{"compound": "GaN", "system": "defect pair of an Al atom occupying a Ga lattice site and a N self-interstitial, charge +1, spin 1, about Cs symmetry, nucleus: Ga with 4 N at 1.92 to 1.95 Å, 5.44 Å from the atom with the most spin, mean of 2 alike", "method": "HSE", "⁶⁹Ga quadrupole coupling constant [MHz]": -6.75, "EFG asymmetry parameter η": 0.34, "spin density integrated over the atom's Voronoi cell [electrons]": 0.003, "PAW-sphere s spin population of the atom [electrons]": 0.001, "integrated p spin density inside the atomic PAW sphere [electrons]": 0.002, "d-orbital spin population in the atom's PAW sphere [electrons]": 0.001}
{"compound": "β-Ga2O3", "space_group": "C2/m", "system": "interstitial N, charge +2, spin 1/2, about C1 symmetry, nucleus: Ga with 6 O at 1.89 to 2.21 Å, 2.78 Å from the atom with the most spin", "method": "DD-PBE0 on HSE06 geometries", "⁶⁹Ga quadrupole coupling constant [MHz]": 20.0, "spin density integrated over the atom's Voronoi cell [electrons]": 0.004}
{"compound": "monoclinic ZnGaInO4", "space_group": "#10", "system": "In vacancy, Ga and Zn ordered in rows, charge 0, spin 1/2, on the In site with 6 O at a mean 2.19 Å, about C1 symmetry, nucleus: Ga with 4 O at 1.80 to 1.97 Å, 2.31 Å from the atom with the most spin", "method": "HSE", "remark": "the state is in doubt", "⁶⁹Ga quadrupole coupling constant [MHz]": 34.5, "EFG asymmetry parameter η": 0.26, "spin density integrated over the atom's Voronoi cell [electrons]": -0.002, "PAW-sphere s spin population of the atom [electrons]": -0.001, "integrated p spin density inside the atomic PAW sphere [electrons]": -0.001}